Task: estimate the r²SCAN ΔSCF result for a Ga atom (neighbours O at 1.90, 1.91, 1.91 and 2.01 Å; H at 1.73 Å; nearest metal Zn at 3.05 Å; 1.73 Å from the defect) at an O vacancy holding one H (charge +1; as H on metal; the missing O was bonded to 3 In and 1 Ga; nearest metals Ga at 1.9 Å, In at 2.2 Å, In at 2.4 Å, In at 2.6 Å and Ga at 3.6 Å) in amorphous InGaZnO4 (remark: not checked against measurements; a learned potential made the glass; without the cell's charged background, about 0.2 eV higher per unit of positive charge).
Answer: Ga 2p core-level binding energy shift relative to the Ga average in the defect-free film 0.51 eV